Simulation summary

hexagonal Lu₆MnTe₂ (space group P6̄2m) | r²SCAN | net spin moment: 0.2 μ_B/atom
rhombohedral HfSeS (space group R3m) | LDA | net spin moment: 0.0 μ_B/atom
Tc2MnB3 (space group Pnma) | r²SCAN | net spin moment: 0.0 μ_B/atom
cubic K₂LiAlF₆ | r²SCAN | net spin moment: 0.0 μ_B/atom
monoclinic LiCaAuC₄ (space group C2) | r²SCAN | net spin moment: 0.0 μ_B/atom
monoclinic Ba₂La₂Cu₂ZnSiO₁₀ (space group Cc) | r²SCAN | net spin moment: 0.0 μ_B/atom
(HClO)(BrClO) (space group P21) | r2SCAN+D4 | net spin moment: 0.0 μ_B/atom
tetragonal SrMgSiS₄ (space group I4̄) | HSEsol | net spin moment: 0.0 μ_B/atom